{"compound": "NaNpW2O8", "space_group": "I-4", "method": "r2SCAN shifted to the HSE06 gap", "ordinary refractive index at 589 nm": 2.29, "index of refraction along c at a wavelength of 589 nm": 2.19}